Computed values

Ru(0001) with Cr in a quarter of its top layer was studied in PBEsol (remark: the added element's arrangement is assumed), where its work function equals 5.1 eV.
A Si atom (in H7NSi3; bonded to 2 H and N, and to 2 Ni and Al of the surface) of reacted trisilylamine (split into H7NSi3 (on Al and Ni) and 2 × H (on Ni)) on pristine NiAl(110) (θ = 1.08 nm⁻²) was studied in PBEsol ΔSCF on r2SCAN+rVV10 geometries (remark: its lab check passed, but had no case like this; other products may be lower), where its core-level Si 2p3/2 binding energy (from the Fermi level, calibrated to one measured line) equals 100.34 eV.
The reaction N-H* + SiMe3(NMe2) → N-SiMe3* + HNMe2 (first ligand exchange) on (10-10) surface of β-Si₃N₄ covered by 4.5 NH₂ and 4.5 NH per nm² (1.32 nm² supercell) was studied in RPBE//r2SCAN+rVV10 (remark: not checked against measurements), where its adsorption energy before reaction (negative if bound) equals 0.35 eV, its reaction energy (from the separated reactants to the separated products) equals 0.45 eV, its reaction energy (from the separated reactants to the separated products, at the best site found) equals 0.32 eV, its reaction energy (from the separated reactants to the adsorbed products, before desorption) equals 0.72 eV and its desorption energy of the gaseous product equals -0.27 eV.
Within RPBE//r2SCAN+rVV10, the reaction SiH4(g) → SiH3* + H* (dissociative adsorption; SiH3 goes to the C atom and H to the Si atom) at an atom of a step's edge and the lower terrace's nearest (bare C and bare Si) on otherwise H-covered 4H-SiC(0001) with bilayer steps (2.62 nm² cell) (remark: r2SCAN+rVV10 missed its lab check on barriers) is found to have an activation barrier (from the adsorbed state) of 0.33 eV, a transition-state energy (relative to the separated reactants) of 0.47 eV, a reverse barrier of 2.94 eV and an overall barrier (largest rise from any state to a later one) of 0.47 eV.
aqueous [Ti(C10H12N2O8)(H2O)] (distorted pentagonal bipyramidal, singlet, ligand bound by 2 amine N and 4 carboxyl O; ligand, in any protonation state: ethylenediaminetetraacetate) was studied in ωB97M-V/SMD//B3LYP-D4 with no outer waters, where its HOMO energy equals -10.547 eV, its LUMO energy (may be a diffuse state) equals -0.609 eV, its continuum solvation energy equals -186.5 kJ/mol and its dipole moment equals 9.60 D.
Within r2SCAN-D4/SMD//B3LYP-D4, the reaction of H₂O₂ with GeH₂(GeH₃)₂ in water to give GeH(OOH)(GeH₃)₂ and H₂ (in pure water, 1 M undissociated molecules, continuum solvation only) (remark: checked against only a few measurements) is found to have a Gibbs energy of reaction at 25 °C of 3.3 kJ/mol.
aqueous [Ga(C3H7NO2)(OH)(H2O)4]²⁺ (octahedral, singlet, ligand bound by 1 carboxyl O, protonated at amine N; ligand, in any protonation state: β-alaninate) was studied in ωB97M-V/SMD//B3LYP-D4 with no outer waters, where its intrinsic atomic orbital charge on Ga equals 1.34 e, its intrinsic atomic orbital charge on the β-alaninate ligand equals 0.33 e, its mean intrinsic atomic orbital charge per water ligand equals 0.21 e, its intrinsic atomic orbital charge on the hydroxide ligand equals -0.50 e and its intrinsic atomic orbital charge on the most positive H equals 0.448 e.
Within TASK on r2SCAN geometries, Si₃Ge (space group P-4m2) with 12.5% of the Ge atoms replaced by As (1.5×10²¹ cm⁻³) (neutral dopants arranged periodically in an ordered alloy, fixed undoped r2SCAN cell, without spin-orbit interaction) (remark: not checked against measurements) is found to have a calculated band gap of the undoped host of 0.756 eV.
Within B3LYP-D4/C-PCM with no outer waters, [Ni(H₃SiO₄)(H₂O)₅]+ in aqueous media (octahedral, triplet, ligand bound by 1 O, protonated at O ×3; ligand, in any protonation state: silicate) is found to have a bond length from Ni to the ligand's O of 2.005 Å, a shortest bond length from Ni to water of 2.108 Å and a longest bond length from Ni to water of 2.117 Å.
Within r2SCAN, Li at an interstitial site in c-Si (net charge +1 e) is found to have a distance from Li to Si (the 4 nearest Si) of 2.44 Å, a stretching force constant between Li and Si (the 4 nearest Si) of 2.8 eV/Å², a distance from Li to Si (the 5th to 10th nearest Si) of 2.74 Å and a stretching force constant between Li and Si (the 5th to 10th nearest Si) of 0.9 eV/Å².
Within ωB97X-D3(BJ), gaseous n-C4H10⁺ (doublet, cation of: butane) is found to have a Hirshfeld charge on each CH3 group of 0.22 e, a Hirshfeld charge on each CH2 group of 0.28 e, a Hirshfeld spin population on each CH3 group of 0.14 and a Hirshfeld spin population on each CH2 group of 0.36.
a 5-layer stack of WSe2 in AbA BcB AbA BcB CaC stacking (stacking sequence read from the bottom up, capital letters denote anions) was studied in rev-vdW-DF2 (remark: not checked against measurements), where its spacing between the facing atomic planes of layers 1 and 2 (from the bottom) equals 3.184 Å, its spacing between the facing atomic planes of layers 2 and 3 (from the bottom) equals 3.186 Å, its spacing between the facing atomic planes of layers 3 and 4 (from the bottom) equals 3.186 Å and its spacing between the facing atomic planes of layers 4 and 5 (from the bottom) equals 3.185 Å.
the gas-phase dissociative electron attachment e⁻ + InMeI2 → InI2⁻ + CH3 was studied in r2SCAN-D4//ωB97X-D3(BJ) (remark: not checked against measurements), where its thermochemical threshold energy at 0 K equals -0.93 eV.
the gas-phase dissociative electron attachment e⁻ + IrOBr2 → IrOBr + Br⁻ was studied in PBE0-D3(BJ)//ωB97X-D3(BJ) (remark: not checked against measurements), where its thermochemical threshold energy at 0 K equals -0.46 eV.
Within r2SCAN, a Ga atom (bonded to 4 O; 3.37 Å from the defect) at an O vacancy (charge +2; the missing O was bonded to 1 Ga and 2 Zn; nearest metals Zn at 2.4 Å, Zn at 2.5 Å, Ga at 2.7 Å, In at 2.9 Å and Ga at 3.4 Å) in amorphous oxide with a metal composition of In:Ga:Zn = 5:1:3 (remark: not checked against measurements; a learned potential made the glass; without the cell's charged background, about 0.2 eV higher per unit of positive charge; with the core hole its sign may differ) is found to have an initial-state Ga 1s binding-energy shift (relative to its element's mean in the defect-free film) of 0.49 eV and an initial-state Ga 1s binding-energy shift (relative to the same atom without the defect) of -0.10 eV.
Within transition-state theory on optB88-vdW//r2SCAN+rVV10 (no better than guessing on published processes), the initial uptake of tetrakis(dimethylamido)hafnium after the inhibitor (dimethylamino)trimethylsilane (100 Pa; a full layer wherever it stays) on bare W(110) versus bare amorphous Al2O3 (P_prec = 10 Pa) (remark: r2SCAN+rVV10 missed its lab check on sticking probabilities; first steps on ideal surfaces, not a film's selectivity; one patch of a glass that a learned potential made; the limits are for a further step that takes 1 s or no time; this approach missed its lab check on selectivity; uptake on W(110) may be too high; uptake on bare Al2O3 may be too high) is found to have a lower limit of log10 of the uptake rate on W(110) over that on bare Al2O3 (150 °C) of -11.0, a lower limit of log10 of the uptake rate on W(110) over that on bare Al2O3 (250 °C) of -3.7, a lower limit of log10 of the uptake rate on W(110) over that on bare Al2O3 (350 °C) of -3.4, a upper limit of log10 of the uptake rate on W(110) over that on bare Al2O3 (150 °C) of -2.2, a upper limit of log10 of the uptake rate on W(110) over that on bare Al2O3 (250 °C) of 0.3 and a upper limit of log10 of the uptake rate on W(110) over that on bare Al2O3 (350 °C) of 2.0.
Within rev-vdW-DF2//r2SCAN+rVV10, the reaction SiH3CH3(g) → SiH2CH3* + H* (dissociative adsorption) at the two atoms of one dimer (bare Si and bare Si) on clean Si(001)-(2×1) with one Ga atom in the nearest equivalent top-layer site not bonded to the reaction site (2.36 nm² supercell) (remark: not checked against measurements) is found to have an adsorption energy before reaction (negative if bound) of -0.45 eV and a reaction energy (from the separated reactants to the product) of -2.16 eV.
Within ωB97M-V//ωB97X-D3(BJ), the reaction B(SiCl₃)Cl₂(g) → B(SiCl₃)Cl(g) + Cl(g) (remark: not checked against measurements) is found to have a bond dissociation energy at 0 K of 5.14 eV.
Within r2SCAN, BaAg2Ge2 [I4/mmm] (r2SCAN structure) is found to have a product ρλ of resistivity and mean free path (constant mean free path, along a) of 18.3 ×10⁻¹⁶ Ω m², a product ρλ of resistivity and mean free path (constant mean free path, along c) of 11.5 ×10⁻¹⁶ Ω m² and a product ρλ of resistivity and mean free path (constant mean free path, from the conductivity's mean over directions) of 15.3 ×10⁻¹⁶ Ω m².
Within DD-PBE0 on HSE06 geometries, an In-site vacancy in cubic InP [F-43m, cubic] (charge -1, spin 1, about C2v symmetry, nucleus: P with 4 In at 2.56 to 2.57 Å, 4.09 Å from the atom with the most spin, mean of 4 alike) (remark: a lower, rearranged state exists; the ground state is unsure) is found to have a net spin on the atom (in its Voronoi cell) of 0.045 electrons.
Within LAK, F on O's site in a stack of orthorhombic Hf0.5Zr0.5O2 between W(001) electrodes with 6.0 more O per nm² (2.4 Å from the outermost atomic plane of the electrode at interface 1, coordinated by 1 W and 2 Zr, 7.5×10¹³ cm⁻²) (remark: one site in one model) is found to have a number of Bader electrons that the electrode gains from the defect of 0.50 and a Bader charge of the F atom of -0.81 e.
a free-standing fluorite (Fm-3m) CeO₂(100) slab with 6 cation layers (with 1 adsorbed NH₃ per face in a 29 Å² surface unit cell) was studied in HSE06 on r2SCAN+rVV10 geometries (remark: not checked against measurements; sensitive to the arrangement of H; the k-mesh can miss a band edge), where its electron affinity (from the bulk band edge, mean of both faces) equals 3.63 eV.
the gas-phase dissociative electron attachment e⁻ + TaCl2(OEt) → TaCl(OEt) + Cl⁻ was studied in r2SCAN-D4//ωB97X-D3(BJ) (remark: not checked against measurements; a ground state's spin is unsure), where its thermochemical threshold energy at 0 K equals 1.25 eV.
an O vacancy holding one H in amorphous In-Ga-Zn oxide (In:Ga:Zn = 3:2:1) (mean over sites) was studied in HISS + transition-state theory with r2SCAN prefactors (remark: a learned potential made the glass; not checked against measurements; in r2SCAN it would probably ionise first at some sites), where its log10 of the lowest-barrier hop's rate per second (charge +1, from H on metal to a hydroxyl, at 100 °C) equals -5.8, its log10 of the lowest-barrier hop's rate per second (charge +1, from H on metal to a hydroxyl, at 250 °C) equals -0.4 and its log10 of the lowest-barrier hop's rate per second (charge +1, from H on metal to a hydroxyl, at 400 °C) equals 2.7.